Simulation summary

IrMnSi2Sr (space group I-4m2, No. 119) | r²SCAN | density of states at the Fermi energy including spin-orbit interaction 0.37 per eV per atom
Zr2PtGa (space group P21/m) | r²SCAN | density of states at the Fermi energy including spin-orbit interaction 0.80 per eV per atom
Fe3OPt (space group Pm-3m, No. 221) | r²SCAN | density of states at the Fermi energy including spin-orbit interaction 0.89 per eV per atom | cohesive energy per atom with spin-orbit coupling (SOC) 4.76 eV atom⁻¹
LiTlOs2O8 (space group C2/m) | r²SCAN | density of states at the Fermi energy including spin-orbit interaction 0.06 per eV per atom
Mg4PdPt15 (space group P4/mmm, No. 123) | r²SCAN | density of states at the Fermi energy including spin-orbit interaction 0.86 per eV per atom
La2Rh3Sn5 (space group Ibam, No. 72) | r²SCAN | density of states at the Fermi energy including spin-orbit interaction 0.49 per eV per atom
VPd2Pt8 (space group C2/m) | r²SCAN | density of states at the Fermi energy including spin-orbit interaction 1.13 per eV per atom
Al3BaIr (space group Imma, No. 74) | r²SCAN | density of states at the Fermi energy including spin-orbit interaction 0.22 per eV per atom